r2SCAN meta-GGA predicts that Sn₂HgCdSe₂ in Pccm, no. 49 (superlattice with 1/1 periodicity) has a mean distance from Cd to its 8 nearest neighbours of 3.231 Å.